DFT results

1. amorphous 2:1:3 indium-gallium-zinc oxide, O atom (bonded to 1 In and 2 Ga; 2.64 Å from the defect) at an O vacancy with one H 3.7 Å away (charge +1; as H on metal; the missing O was bonded to 3 In and 2 Zn; the metals nearest to the vacant site are Zn at 2.2 Å, In at 2.2 Å, In at 2.3 Å, In at 2.5 Å and Zn at 2.5 Å): LAK on r2SCAN geometries (remark: such values missed their lab check; a learned potential made the glass) ¹⁷O quadrupole coupling constant (C_Q) 4.70 MHz